DFT results

r2SCAN gives Sr3Ag3Au2 in Cmcm, orthorhombic a R at λ = 450 nm of 57 %, a R at λ = 550 nm of 57 %, a R at λ = 633 nm of 57 % and a R at λ = 650 nm of 56 %.
r2SCAN predicts that Hf2Co3Pt3 in Pmmm has a DOS at the Fermi level (SOC included) of 0.30 per eV per atom and a SOC-corrected cohesive energy of 5.85 eV/atom.
r2SCAN gives potassium metastannate in Pnma, orthorhombic a bandgap pressure coefficient α_P of 57.8 meV/GPa, a calculated V(dE_g/dV) of -2.92 eV, a calculated volume deformation potential of the minimum direct band gap of -2.92 eV and a B of 50.6 GPa.
r2SCAN+rVV10 gives Bi2Cu2InO4Se2 in I4/mmm, tetragonal a CIE 1976 lightness of 55, a CIE 1976 a* coordinate of -1, a CIE b* of -3 and a chroma C* of 3.
r2SCAN gives RbZn3F9 in P6/mmm, hexagonal a R at λ = 450 nm of 28 %, a R at λ = 550 nm of 33 %, a R at λ = 633 nm of 26 % and a R at λ = 650 nm of 27 %.
r2SCAN gives PdPt3Zn in P2_1/m, monoclinic a calculated E_g^SOC of 0.00 eV.
r2SCAN predicts that Sr4TlSn3 in Pmm2 has a plasma energy of 2.17 eV, an rms band velocity at the Fermi level of 4.96 ×10⁵ m/s, an interconnect figure of merit ρλ of 55.5 ×10⁻¹⁶ Ω m², a minimum plasma frequency of 0.68 eV, a ħω_p (max) of 3.13 eV and a resistivity–mean free path product along the best axis of 27.8 ×10⁻¹⁶ Ω m².
r2SCAN predicts that MgPdCuAg in F-43m, cubic has a plasma energy of 8.10 eV, an rms band velocity at the Fermi level of 10.9 ×10⁵ m/s and an interconnect figure of merit ρλ of 8.27 ×10⁻¹⁶ Ω m².
r2SCAN predicts that Nb5Ga2Ge in I4/mcm has a Re ε_r at 633 nm wavelength of 4.8 and a dielectric loss factor ε″ at 633 nm wavelength of 21.
r2SCAN+rVV10 gives CaAgSb in P6_3/mmc, hexagonal a DOS at the Fermi level (SOC included) of 0.03 per eV per atom.
r2SCAN+rVV10 predicts that Ca3CdCl8 in R-3m, rhombohedral has a formation enthalpy of -2.43 eV/atom.
r2SCAN gives VCrRuGe in F-43m a R at λ = 450 nm of 61 %, a R at λ = 550 nm of 54 %, a R at λ = 633 nm of 53 % and a R at λ = 650 nm of 51 %.
r2SCAN predicts that CoGa5 in I4/mcm, tetragonal has an absorptive part of the interband relative permittivity at 3 eV of 36 and an absorptive part of the interband relative permittivity at 5 eV of 7.6.
r2SCAN gives Ba2CaAuO6 in Fm-3m, cubic a per-atom electron population of the occupied Ba(5p) states of 5.9, a centroid of the occupied Ba 5p PDOS (E_F = 0) of -10.56 eV, a per-atom electron population of the occupied Au(5d) states of 7.9, a centroid of the occupied Au 5d PDOS (E_F = 0) of -5.76 eV, a per-atom electron population of the occupied O(2p) states of 5.1 and a centroid of the occupied O 2p PDOS (E_F = 0) of -1.61 eV.
r2SCAN gives Mg4Ag2Al in R-3m, rhombohedral a width of the hyperbolic frequency range of 0.00 eV and a mean imaginary part of the interband dielectric function from 800 to 2500 nm of 34.
r2SCAN+rVV10 predicts that C24H18CuN2O8 in P-1, triclinic has a per-atom electron population of the occupied C(2p) states of 2.6, a mean energy of the filled carbon 2p states measured from the valence band edge of -5.66 eV, a per-atom electron population of the occupied O(2p) states of 4.7 and a mean energy of the filled oxygen 2p states measured from the valence band edge of -4.72 eV.
r2SCAN predicts that LaPt3 in R-3m, rhombohedral has a DOS at the Fermi level (SOC included) of 0.81 per eV per atom and a SOC-corrected cohesive energy of 5.81 eV/atom.
r2SCAN predicts that Mn13Ga9 in C2/m, monoclinic has a partial DOS of Mn 3d states at E_F per eV and Mn atom of 0.78, a partial DOS of Ga 4s states at E_F per eV and Ga atom of 0.045 and a partial DOS of Ga 4p states at E_F per eV and Ga atom of 0.29.
r2SCAN+rVV10 shifted to the HSE06 gap predicts that KSrI2Br in Cmcm, orthorhombic has a refractive index along the a axis at 589 nm of 1.87, a refractive index n along [010] at λ = 589 nm of 1.86 and a refractive index n in the crystallographic c direction at λ = 589 nm of 1.83.
r2SCAN gives Ti2Ni9Pt in P4/mmm, tetragonal a per-atom electron population of the occupied Ti(3d) states of 2.9, a centroid of the occupied Ti 3d PDOS (E_F = 0) of -2.80 eV, a per-atom electron population of the occupied Ni(3d) states of 8.8, a centroid of the occupied Ni 3d PDOS (E_F = 0) of -2.05 eV, a per-atom electron population of the occupied Pt(5d) states of 9.1 and a centroid of the occupied Pt 5d PDOS (E_F = 0) of -3.71 eV.
r2SCAN+rVV10 gives Au4Sn2Bi3 in C2/m, monoclinic an electric field gradient (EFG) V_zz at tin nuclei of -6.98 ×10²¹ V/m² and a Sn quadrupolar asymmetry parameter η_Q of 0.69.
r2SCAN+U predicts that Tl2NiAsF6 in P-1, triclinic has a hole effective mass m_h* at 21° to the [101] axis of 1.6 m_0, a m_h* (18° from b) of 3.7 m_0 and a hole effective mass at 24° from the a* axis of 11 m_0.
r2SCAN gives Nb4ZnB in P4/mcc, tetragonal (remark: metallic, and in good metals electrons carry most of the heat) a Pugh's ductility index (B/G) of 1.87, a longitudinal sound velocity of 6.27 km/s, a shear-wave speed c_s of 3.51 km/s, a Debye velocity of 3.90 km/s, a Debye temp. of 468 K and a κ_L,min of 1.2 W/m-K.
r2SCAN predicts that Ta4AlP in P4/mcc, tetragonal has a DOS at the Fermi level (SOC included) of 0.28 per eV per atom and a SOC-corrected cohesive energy of 6.68 eV/atom.